Computed values

Task: estimate the RPBE result for interphase-boundary diffusion of Cl along coincidence-matched Rh(111)/O-terminated α-quartz SiO2(0001) (coincidence-site match of 13:4 surface cells, θ = 13.9°, SiO2 strain -1.5%, -1.5%) (remark: the same calculation in r2SCAN missed its lab check; an idealized interface).
Answer: energy of substitutional Cl above the most favourable Cl configuration there 0.49 eV

Q: What does DFT (r2SCAN) give for chlorine interfacial diffusion at the coincidence-lattice interface of Rh(111) against N-terminated WC-type TaN(0001) (coincidence-site match of 16:13 surface cells, θ = 13.9°, TaN strain 1.5%, 1.5%) (remark: this method missed its lab check; an idealized interface)?
A: The energy of substitutional Cl above the most favourable Cl configuration there is 0.13 eV and the substitutional chlorine–rhodium vacancy pair energy relative to the most stable chlorine state there is 0.00 eV.

Q: What does rev-vdW-DF2 give for Cl diffusion along the coincidence interface of Rh(111) with two sheets of graphene (supercell with 13:16 surface unit cells, rotation angle 13.9°, in-plane strains in graphene of -1.6% and -1.6%) (remark: the same calculation in r2SCAN missed its lab check; an idealized interface)?
A: The energy of substitutional Cl above the most favourable Cl configuration there is 0.08 eV, the substitutional chlorine–rhodium vacancy pair energy relative to the most stable chlorine state there is 0.63 eV and the ΔE of the Cl interstitial or interstitialcy vs. the most stable Cl configuration there is 0.00 eV.